Calculations on interstitial Sc in diamond cubic Si (Fd-3m) (charge 0, spin 3/2, about Td symmetry, nucleus: Sc with 10 Si at 2.50 to 2.79 Å, part of the defect and with the most spin) with DFT-HSE06 (remark: transition-metal guests' couplings missed their lab check; the ground state is unsure; sensitive to the k-mesh; the orbital term is left out, and may be large) yield an isotropic ⁴⁵Sc hyperfine coupling a of -13.0 MHz and an axial ⁴⁵Sc hyperfine coupling b (A∥ = a + 2b) of 0.00 MHz.
Calculations on the Sc_Hf defect in monoclinic hafnium oxide (charge 0, spin 1/2, about C1 symmetry, nucleus: Sc with 7 O at 2.05 to 2.33 Å, part of the defect, 2.19 Å from the atom with the most spin) with DFT-HSE06 (remark: transition-metal guests' couplings missed their lab check; a lower, rearranged state exists) yield an isotropic ⁴⁵Sc hyperfine coupling a of -11.9 MHz and an axial ⁴⁵Sc hyperfine coupling b (A∥ = a + 2b) of -0.29 MHz.